DFT results

Task: estimate the HSE06 ΔSCF on r²SCAN+rVV10 geometries result for an N atom (in C8H21N3Ta; bonded to 2 H and Ta) of the adsorbed product of the step N-Ta(NtBu)(NEt2)2* + NH3 → N-Ta(NtBu)(NH2)(NEt2)* + HNEt2 (earlier: Ta(NtBu)(NEt2)3 binds at N-H and loses NEt2 as HNEt2) on β-Si$_3$N$_4$(0001) slab terminated by 6.0 NH$_2$ and 6.0 NH per square nanometer of surface (at a coverage of 0.67/nm²) (remark: not checked against measurements; the product may have lower forms).
Answer: ΔE$_B$(N 1s) relative to N bound to 3 H in NH$_3$(g) -2.96 eV